Computed values

formula & case & functional & remark & result \\
\hline
OH-terminated α-cristobalite SiO$_2$(101) with 4.9 single Si-OH groups per nm² & band of the Si-O stretch of O bonded to Hf and Si (mixed with the Hf-O stretch of O bonded to Hf and Si; one mode per cell) at the reacting site before the step Hf-O-H* + ZrCl4 → Hf-O-ZrCl3* + HCl (earlier: HfCl4 binds at O-H and loses Cl as HCl, then H2O replaces the grafted group's Cl with OH, releasing HCl (three times)), 1.6 nm² cell & r2SCAN+rVV10 & such values missed their lab check in r2SCAN+rVV10 & harmonic frequency 1052 cm⁻¹; harmonic frequency ω of the deuterated analog (D for H) 1046 cm⁻¹ \\
silicon (Si) & defect pair of a tellurium substitutional and interstitial chlorine, charge +1, C1 but nearly Cs symmetry, local vibrational mode: the only one, mainly a stretch of Si-Cl & DFT (r2SCAN) & may depend on the cell's size and k-points & harmonic vibrational frequency 544 cm⁻¹; harmonic wavenumber (³⁷Cl in place of ³⁵Cl at the defect's Cl) 540 cm-1; harmonic wavenumber for ²⁸Si → ³⁰Si substitution at a site 2.07 Å from the Cl atom of the defect 537 cm⁻¹ \\